Ba4PbS5 (I4) was studied in r2SCAN+rVV10, where its hole mass (in the ab plane) equals 18 m_e and its hole mass (along c) equals 0.53 m_e.

Within r2SCAN+rVV10, Ba4BiTe2Br (I4/mmm) is found to have a hole mass (in the ab plane) of 0.36 m_e and a hole mass (along c) of 0.74 m_e.